DFT results

r²SCAN predicts that orthorhombic GaNbO3 (Pca2_1, no. 29) has a density ρ of 5.33 g/cc, a signed distance to the hull of all other phases (positive above) of 29 meV atom⁻¹ and a cohesive energy of the solid of 5.91 eV/atom.

r²SCAN+U+rVV10 gives V2WO7 (Imm2) a density ρ of 5.38 g/cc and a signed distance to the hull of all other phases (positive above) of 64 meV atom⁻¹. When V2WO7 (monoclinic, C2) is measured, the density is 5.41 g/cm³ (directly measured, not X-ray).

HSE predicts that tetragonal NaReO3 (P4/mbm, no. 127) has a density ρ of 7.66 g/cc.

HSE predicts that TiTcO4 (C2/m) has a calculated VBM–CBM gap of 1.81 eV.